According to HISS, a (110)-oriented surface of Fr2NbBr6 (francium niobium bromide) [Fm-3m, cubic] (7.6 Å thick layer) has a density of states within about 0.2 eV of the Fermi level of 0.591 states/eV per atom.
At the optB86b-vdW level, gallium at the chromium position (Ga_Cr) in rock-salt CrN [Fm-3m, cubic] (1 of 16 replaced) (remark: not the ground state) shows a density of states within about 0.4 eV of the Fermi level of 0.917 states/eV per atom, a spin polarisation near the Fermi level of 51.65 % and a largest spin moment on one atom of 2.013 μB.
According to r²SCAN, chlorine at the oxygen position (Cl_O) in Ra2CaPtO6 (radium calcium platinum oxide) [Fm-3m, cubic] (1 of 24 replaced) has a substitution energy of 0.67 eV.
At the optB86b-vdW level, Zn substituting for Mg in MgRh3B [C2] (1 in 6) (remark: doubtful: it includes the strain energy of another functional's geometry) shows a substitution energy of 0.64 eV.
According to r²SCAN, a neutral H interstitial in In5P2As2Sb [Cm] (30-atom cell, from the pure elements) has a formation energy of 1.57 eV.
At the HSE level, Ti2CoPd intermetallic [Cmmm, orthorhombic] shows a volume of 14.0 Å³/atom.
According to vdW-DF-C09, a (10-11)-oriented surface of HfAuN (hafnium gold nitride) [R-3m, rhombohedral] (12.1 Å thick layer) (remark: doubtful: the cells may differ in a second way, such as a distortion that only some of them made, so their differences needn't come from the stated change) has a calculated band gap of 0.39 eV.
At the HSE level, the (110) surface of Ba2IrO6 [Fm-3m] (5.7 Å film) shows a work function of 5.53 eV.